Task: estimate the RPBE result for SnSiGe2 (space group P-4m2) (remark: doubtful: it includes the strain energy of another functional's geometry).
Answer: alloy formation enthalpy from the F-43m parent compounds SiGe and SnGe 48.20 meV/atom